Computed values

With r2SCAN, we obtain for Si at the Σ11 (113)[1-10] symmetric tilt grain boundary in fcc Al (substituting for Al, 2.52 solute atoms per nm²) a shortest silicon-aluminum distance of 2.62 angstrom and an expansion normal to the boundary relative to the clean boundary of -0.04 angstrom.